Simulation summary

Bi₄CaTi₃(001) surface (Fmmm), slab: large by learned potential, on a structure that it relaxed and DFT didn't -> MLIP adsorption energy of CO at the MLIP-relaxed geometry, without DFT relaxation -0.423 eV
NiPdSi₂(011) surface (Pmc2₁) by learned potential, on a structure that it relaxed and DFT didn't -> MLIP adsorption energy of CO at the MLIP-relaxed geometry, without DFT relaxation -1.41 eV